Calculated properties

Task: estimate the DFT (PBE) result for Ge3O8Zr (P2/m).
Answer: lowest ω_opt(Γ) (< 0 if imaginary) 125.0 cm-1

Q: What does rigid-ion Morse (force field) give for GeO6Si2 (C2)?
A: The lowest ω_opt(Γ) (< 0 if imaginary) is 138.2 cm-1.

Q: What does Tersoff (force field) give for GeSi (Pmma) (-2% (010) biaxial strain)?
A: The lowest ω_opt(Γ) (< 0 if imaginary) is 176.3 cm-1.

Task: estimate the PET-OMat-S (machine-learned potential) result for palladinite (palladium oxide).
Answer: lowest ω_opt(Γ) (< 0 if imaginary) 159.4 cm-1

Task: estimate the DFT (PBE) result for NbSi (Cmmm).
Answer: lowest ω_opt(Γ) (< 0 if imaginary) -82.88 cm-1

In experiments on unstrained TiO2 (phase not stated), the refractive index is 2.58. In experiments on unstrained TiO2 (rutile, P42/mnm), the electronic permittivity is 7.37 (weighted mean over directions).
Q: What does DFT (PBEsol) give for TiO2 (Pbcn) (on the lattice of SnO2)?
A: The lowest ω_opt(Γ) (< 0 if imaginary) is -203.3 cm-1, the ⟨ε_∞⟩ is 7.355 and the orientationally averaged refractive index in the long-wavelength limit is 2.712.

Task: estimate the MACE-MPA-0 (machine-learned potential) result for BiSeTeTl (C2/m).
Answer: lowest ω_opt(Γ) (< 0 if imaginary) 31.86 cm-1

Task: estimate the SevenNet-0 (machine-learned potential) result for BiO6ScSn2 (Imm2).
Answer: lowest ω_opt(Γ) (< 0 if imaginary) -70.07 cm-1